1. pristine (0001) surface of hexagonal La2O3, ordered monolayer of the thiol C18H38S (R-SH → RS* + H*, R = octadecyl, H* on a surface anion), 2-molecule cell, 4.99 molecules/nm²: rev-vdW-DF2 (remark: this kind of calculation missed its lab check; such tilts were far too large; includes a rearrangement of the surface) mean tilt of the tails from the surface normal 39 degrees
2. unmodified niobium (110), ordered monolayer of the phosphonic acid C8H19O3P (R-PO(OH)2 → RPO3H* + ½ H2, R = octyl), 2-molecule cell, 5.21 molecules/nm²: rev-vdW-DF2 (remark: this kind of calculation missed its lab check; such tilts were far too large) mean tilt of the tails from the surface normal 22 degrees
3. wurtzite ZnO, clean (10-10) surface, ordered monolayer of the phosphonic acid C11H23O3P (R-PO(OH)2 → RPO3H* + H*, R = undec-10-enyl, H* on a surface anion), 2-molecule cell, 2.39 molecules/nm²: rev-vdW-DF2 (remark: this kind of calculation missed its lab check; such tilts were far too large; protons moved, so the layer isn't quite the equation's product) mean tilt of the tails from the surface normal 65.5 degrees